compound; case; method; remark; O K-edge absorption cross section at the 1st of 3 peaks [Mb]; σ_peak (O K-edge, 2nd of 3 peaks) [Mb]; O K-edge XANES peak cross-section (peak 3 of 3) [Mb]
amorphous In-Ga-Zn oxide (In:Ga:Zn = 2:1:2); O atom (neighbours Ga at 1.81 Å (which has 4 O), Ga at 1.85 Å (4 O), Zn at 1.95 Å (4 O)), defect-free, quenched sample 1, 1 eV broadening, energy scale calibrated to ZnO's measured peak; LAK with a full core hole on r2SCAN geometries; "not checked against measurements; a learned potential made the glass"; 1.03; 0.97; 0.47